Calculated properties

| formula | case | method | remark | core-level Hf 4f7/2 binding energy (from the vacuum level of the adsorbate-free surface, calibrated to one measured line) [eV] |
|---|---|---|---|---|
| amorphous HfO2 surface with OH at an areal density of 6.7 nm⁻² | surface Hf atom (bonded to 6 O, and to O of the adsorbate; 3.3 Å below the adsorbate-free surface's top heavy atom) beside intact adsorbed CF3COOH, adsorbate coverage of 0.84 per nm² | PBEsol ΔSCF on r2SCAN+rVV10 geometries | its lab check passed, but had no case like this; one small patch, and a learned potential made the glass; its calibration, in a metal, may not carry over; at best metastable, as a reacted form is lower; a bond of the surface opens; less sure for a transition metal in a compound | 20.33 |